Calculated properties

Calculations on Nb2Co4Si3 (P-3m1) with DFT-LDA yield a calculated energy gap of 0.00 eV.